Computed values

* non-crystalline Ga-Zn oxide of metal composition Ga:Zn = 1:2, O atom (neighbours Ga at 1.81 Å (which has 4 O), Ga at 1.83 Å (4 O), Zn at 1.99 Å (4 O)), defect-free quenched configuration #1, spectral broadening 1 eV, measured ZnO peak used as the energy calibration standard: r2SCAN with a full core hole (remark: such values missed their lab check; a learned potential made the glass) O K-edge absorption onset at a cross section of 0.25 Mb 532.75 eV, centre of gravity of the oxygen K-edge X-ray absorption spectrum over 528–548 eV 538.58 eV, position of the 1st of 4 absorption peaks at the O K edge 535.3 eV, energy of the 2nd of 4 peaks in the O K-edge XANES 538.5 eV, hν at O K-edge XAS peak 3 of 4 543.2 eV, energy of the 4th of 4 peaks in the oxygen K-edge X-ray absorption spectrum 547.0 eV
* zircon-type ZrSiO4, complex formed by a substitutional La impurity at the Zr site and a vacant O site, charge -2, spin 1/2, about Cs symmetry, nucleus: O with 1 Si at 1.72 Å and 2 Zr at 2.08 to 2.21 Å, 4.37 Å from the atom with the most spin, mean of 2 alike: PBEsol on HSE06 geometries (remark: the sign means little, as η is near 1) C_Q(¹⁷O) 2.05 MHz
* ordered Mg0.125Zn0.875Se [F-43m, no. 216], substitutional Re impurity at the Mg site, chemically ordered alloy: DFT-HSE06 lowest thermodynamically stable charge state 0.00 e
* reactant complex of the gas-phase reaction Si(CH3)3(NHSi(CH3)3) + Si(NH2)(OSiH3)3 → Si(CH3)3(NH2) + Si(CH3)3(NHSi(OSiH3)3), singlet; second reactant: a molecular model of an amino group on oxide; surface modeled: silicon oxynitride: ωB97X-D3(BJ) Si–N distance for the longer bond formed in the reaction 3.86 Å, Si-N Mayer index, longer of the reaction's new bonds 0.00
* RuAl(110)/α-quartz SiO2(0001) CSL heterointerface (O-terminated SiO2) with interstitial H, 1.26 nm² of interface per solute atom, surface cell ratio 10:6, relative rotation 0°, residual SiO2 strain 1.1% / -1%: DFT-r2SCAN (remark: not checked against measurements; an idealized interface, with no sites tried inside the SiO2; the partner has distorted; the fracture surfaces are metastable; may not be fully relaxed; the host has moments that may be an artifact; the interface was relaxed in a higher electronic state; the conductor would break within itself first; the bare oxygen-rich face may have a lower form) free surface segregation energy, bulk RuAl interstitial site → RuAl fracture surface (negative when surface-bound) -1.05 eV
* surface reaction SiH2Cl2* → SiH2Cl* + Cl* on silicon-terminated CoSi2(111) precovered with 1.3 iPr-amd/nm², 1.49 nm² cell, iPr-amd: N,N'-diisopropylacetamidinate: harmonic transition-state theory on RPBE//rev-vdW-DF2 (remark: the reactant is unbound in this method, so this means little) log10 k_f(200 °C) in s⁻¹ -8.5, log10 k_f(300 °C) in s⁻¹ -5.0, log10 k_f(400 °C) in s⁻¹ -2.5
* amorphous phase of In-Ga-Zn-O with 2:1:3 cation stoichiometry, O atom (bonded to 1 In and 2 Ga; 2.64 Å from the defect) at interstitial H (charge +1; as a hydroxyl; nearest metals Zn at 2.3 Å, Ga at 2.5 Å, Ga at 2.6 Å, In at 2.6 Å and In at 2.9 Å): DFT-r2SCAN (remark: such values missed their lab check; a learned potential made the glass) ¹⁷O QCC (C_Q) 4.28 MHz, EFG asymmetry parameter η 0.24
* monoclinic HfO2 [P2_1/c, no. 14], complex formed by a substitutional Ba impurity at the Hf site and a substitutional Ta impurity at the Hf site, charge -2, spin 1/2, about C1 symmetry, nucleus: Hf with 7 O at 2.04 to 2.23 Å, 3.38 Å from the atom with the most spin: DD-PBE0 on HSE06 geometries Voronoi atomic spin population ρ 0.008 electrons
* amorphous In-Ga oxide (In:Ga = 2:1), Ga atom (with a share of the trapped electrons; neighbours O at 1.85, 1.87 and 1.89 Å; nearest metal In at 2.79 Å; 1.69 Å from the defect) at an O vacancy (charge 0; the missing O was bonded to 2 In and 1 Ga; nearest metals In at 1.6 Å, Ga at 1.7 Å, In at 2.6 Å, In at 3.3 Å and In at 3.6 Å): DFT-r2SCAN (remark: not checked against measurements; a learned potential made the glass; with the core hole its sign may differ) initial-state Ga 1s core-level shift (CLS) from the mean Ga binding energy in the defect-free film -0.04 eV, initial-state Ga 1s core-level shift (CLS) from the same atom's binding energy in the pristine structure 0.31 eV
* single W adatom on Si(100)-(2×1), with one OH and one H on each dimer, and every OH on the same side of the row, including reactions with the surface: rev-vdW-DF2 (remark: the same calculation in r2SCAN+rVV10 missed its lab check; may include a change of the surface itself; an atom lies within the surface; it reacts with the surface, and a lower structure may well be missing) E_b = E_slab + E_atom − E_slab+atom 5.48 eV
* anatase TiO2 with 1 Sc for Ti and 1 Sb for Ti in 16 formula units, lowest arrangement found, stress-free, space group Pm: r2SCAN+rVV10 (remark: not checked against measurements) largest O displacement magnitude u_max from ideal positions 0.13 Å
* MoC [P-6m2, no. 187], vacancy-mediated Na diffusion, on the Mo sublattice, in a pair with one Mo vacancy: PBEsol on r2SCAN geometries (remark: not checked against measurements; the host rearranges differently round the pair and the lone vacancy) impurity–vacancy binding energy (positive if attractive) 1.40 eV
* clean Ir(111), ordered monolayer of the thiol C6HF5S (R-SH → RS* + ½ H2, R = pentafluorophenyl), molecular coverage 3.93 nm⁻², 2 per periodic cell: BEEF-vdW on rev-vdW-DF2 geometries (remark: this kind of calculation missed its lab check; such changes were mostly too negative) change in work function after coating (Δφ) -0.13 eV
* β-Si3N4 [P6_3/m, no. 176], complex formed by a substitutional Hf impurity at the Si site and a substitutional O impurity at the N site, charge 0, spin 1/2, on the N site with 3 Si at a mean 1.73 Å, about Cs symmetry, nucleus: Si with 4 N at 1.73 to 1.74 Å, 4.64 Å from the atom with the most spin: r2SCAN on HSE06 geometries (remark: this charge is never the stable one) Voronoi atomic spin population ρ 0.015 electrons
* amorphous phase of In-Ga-Zn-O with 3:1:1 cation stoichiometry, O atom (neighbours In at 2.15 Å (which has 5 O), In at 2.17 Å (5 O), In at 2.27 Å (6 O), In at 2.38 Å (6 O); 2.65 Å from the defect) at an O vacancy (charge +2; the missing O was bonded to 4 In; nearest metals In at 2.2 Å, In at 2.4 Å, In at 2.5 Å, In at 2.8 Å and Zn at 3.3 Å): DFT-r2SCAN (remark: such values missed their lab check; a learned potential made the glass; includes a lasting rearrangement of the glass; the sign means little, as η is near 1) ¹⁷O QCC (C_Q) -2.73 MHz, EFG asymmetry parameter η 1
* Ge(111), with one H on each top Ge atom, etch step (*Ge)3GeH + CF3(g) → (*Ge)3Ge• + CHF3(g) (CF3• taking H), 1.25 nm² cell: HSE06-D3(BJ)//r2SCAN+rVV10 with a ωB97M-V cluster correction (remark: r2SCAN+rVV10 missed its lab check on barriers; no saddle was found; semilocal DFT tends to lower or remove radicals' barriers; the barrier from the intact adsorbed state is unknown) overall energy barrier (largest increase from any state to a subsequent one, including desorption) 0.13 eV